Computed values

r2SCAN meta-GGA gives Mo$_2$P$_2$O (R-3m) an average DOS within approximately ±0.4 eV of the Fermi level of 0.562 states/eV per atom.
r2SCAN+rVV10 gives a free-standing 2D crystal of C (parallel bilayer, C-on-C stacking) (remark: doubtful) a WF of 4.3 eV.